Calculated properties

## Co-Pd-Mn compound Co3PdMn2 (P3m1, #156)
PBEsol results
remark: doubtful
density of states within about 0.2 eV of the Fermi energy: 1.186 states/eV per atom

## RuIr (P-6m2), -3% biaxial strain in the (0001) plane, other dimensions held
RPBE results
density of states within about 0.2 eV of the Fermi energy: 0.831 states/eV per atom
Fermi-surface average of v_F: 6.033 10⁵ m/s

## epsilon-zirconium(II) hydride
PBEsol results
density of states within about 0.2 eV of the Fermi energy: 0.193 states/eV per atom
Fermi-surface average of v_F: 4.547 10⁵ m/s

## Ge2 Mn1 Se4, sheet
rev-vdW-DF2 results
density of states within about 0.2 eV of the Fermi energy: 0.309 states/eV per atom
electron spin polarization in an energy window around E_F: -64.60 %
highest spin magnetic moment among all atomic sites: 2.916 Bohr magnetons

## RuNiGe4 (ruthenium nickel germanide) (R-3m, #166)
r2SCAN results
density of states within about 0.2 eV of the Fermi energy: 0.429 states/eV per atom

## SnTaVS6 (tin tantalum vanadium sulfide), sheet
PBEsol results
density of states within about 0.2 eV of the Fermi energy: 0.538 states/eV per atom
electron spin polarization in an energy window around E_F: 66.23 %
highest spin magnetic moment among all atomic sites: 1.010 Bohr magnetons

## L12 FeNi3 (Pm-3m)
r2SCAN results
density of states within about 0.2 eV of the Fermi energy: 0.600 states/eV per atom
Fermi-surface average of v_F: 3.813 10⁵ m/s
electron spin polarization in an energy window around E_F: -58.02 %
highest spin magnetic moment among all atomic sites: 3.191 Bohr magnetons
experiment: ordered moment 2.97 μB (Cu3Au type (L1_2), for Fe, 298 K, neutron diffraction and magnetization)

## Ti2Sn (P63/mmc), at 7.5 GPa
revPBE results
remark: doubtful
density of states within about 0.2 eV of the Fermi energy: 0.470 states/eV per atom